Computed values

Task: estimate the HSE06 result for substitutional Fe on the Zr site in m-O₂Zr (charge +2, spin 3, about C1 symmetry, nucleus: Zr with 7 O at 2.04 to 2.28 Å, 3.13 Å from the atom with the most spin) (remark: hardly checked against measurements for such a metal; the isotropic part is numerically unsure by about 3 MHz; the isotropic part lacks core polarization).
Answer: isotropic ⁹¹Zr hyperfine coupling a -2.52 MHz

Q: What does DD-PBE0 on HSE06 geometries give for substitutional Al on the Zr site in HfO₄Zr (space group Pc, No. 7) (polar orthorhombic phase, Hf and Zr in alternate (001) planes, charge 0, spin 1/2, about C1 symmetry, nucleus: Zr with 7 O at 2.04 to 2.29 Å, 3.68 Å from the atom with the most spin) (remark: a lower, rearranged state exists; the isotropic part is numerically unsure by about 3 MHz; the isotropic part lacks core polarization)?
A: The isotropic ⁹¹Zr hyperfine coupling a is 2.75 MHz.